We ran SCAN+rVV10 on Hf₃In₂ (No. 166) (2 GPa) and found that its mean atomic volume is 20.7 Å³/atom.

When WPt₅ (No. 189) is calculated with AM05 (remark: doubtful: it includes the strain energy of another functional's geometry), the E_f is -0.17 eV atom⁻¹.

When Cs2Te5 (C2/m) is calculated with MS1, the hole conductivity effective mass (directional harmonic mean) is 0.504 m₀.

When L10 CoNi (No. 123) (Cmmm symmetry prior to relaxation) is calculated with MEAM (force field), the E − E(P4/mmm) is 0.00 meV per atom.

When Cr₄Fe₃Ni (No. 115) is calculated with PBEsol (remark: doubtful), the E_f is 0.08 eV atom⁻¹.

When HgS (R3m) is calculated with PBEsol, the second-order elastic constant C44 is 13.35 GPa, the Hill-averaged Poisson ratio is 0.380, the longitudinal wave velocity of the polycrystalline aggregate is 3.261 km/s, the transverse sound velocity vt of the polycrystalline aggregate is 1.437 km/s and the θD^el is 164.3 K. Experimentally, HgS (cinnabar, P3121) has a longitudinal speed of sound of 2.4 km/s and a transverse speed of sound of 1.27 km/s. Experimentally, HgS (phase not stated) has a Debye temperature of 152 K (calorimetric, extrapolated to 0 K).

When Co₂Sn₃ (No. 164) is calculated with LDA, the mean atomic volume is 16.9 Å³/atom.

We ran PBEsol on TaWMoN₃ (No. 146) and found that its mean atomic volume is 10.1 Å³/atom.

We ran r²SCAN+rVV10 on ordered PtSe₁.₆Te₀.₄ (No. 156) and found that its mean atomic volume is 21.7 Å³/atom.

We ran optB88-vdW on SrCrO₂ (No. 123) (remark: not the ground state) and found that its N(E) within ~0.2 eV of EF is 0.738 states/eV per atom, its average band velocity magnitude at EF is 2.078 10⁵ m/s, its spin polarization near EF is 75.24 % and its maximum atom-resolved spin moment is 2.768 Bohr magnetons.

We ran vdW-DF2 on ScPt₂Co (No. 123) and found that its E_f is -0.80 eV atom⁻¹.

When CuAgGa₂Se₄ (No. 1) is calculated with HSE06 (remark: doubtful: it includes the strain energy of another functional's geometry), the E_f is -0.54 eV atom⁻¹.

We ran DD-RSH-CAM on C₆H₁₆Cu₂N₂O₁₂ (No. 2) and found that its computed lowest direct bandgap is 1.514 eV.

When W₂Ta₃Ni (No. 8) is calculated with PBEsol, the E_f is 0.18 eV atom⁻¹.

We ran GW (G₀W₀@r²SCAN) on Hf3TiS8 (R-3m) and found that its computed lowest direct bandgap is 1.668 eV.

When ordered Sc₀.₂₅Al₀.₇₅N (No. 38) (ordered Amm2 structure) is calculated with r²SCAN, the lattice parameter a is 3.174 Å, the lattice constant b is 6.389 Å, the lattice constant c is 9.013 Å, the theoretical density is 3.306 g/cm³ and the nearest-neighbor distance averaged over all atoms is 1.915 Å.

We ran PET-OMat-S (machine-learned potential) on Fe₃TlGe₂ (No. 191) (remark: not the ground state) and found that its compression modulus is 110 GPa.

When VInSbF₆ (No. 143) (parallel spin alignment) is calculated with rev-vdW-DF2, the mean atomic volume is 16.6 Å³/atom.

We ran N12 on CuSn2Sb3 (Cc) and found that its N(E) within ~0.4 eV of EF is 0.164 states/eV per atom.

We ran DD-r²SCANH on C2H8IN (C2/m) (at 1.5 GPa) and found that its computed lowest direct bandgap is 7.355 eV.

When Zn₈S₃O₂SeTe₂ (No. 25) is calculated with SevenNet-l3i5 (machine-learned potential), the E_f is -0.72 eV atom⁻¹.

When MgHF (Cmmm) is calculated with HSE06, the ΔE relative to the Pmn21 configuration is 4.735 meV per atom.

We ran PBEsol on CoNi₂Se₄ (No. 12) (under biaxial strain of +0.5% in the (010) plane) and found that its N(E) within ~0.2 eV of EF is 0.637 states/eV per atom, its strain energy per atom is 0.367 meV per atom and its ⟨σ∥⟩ (tension positive) is 0.820 GPa.

When SnNBr (No. 166) is calculated with MACE-MPA-0+D3(BJ) (machine-learned potential), the mean atomic volume is 19.5 Å³/atom.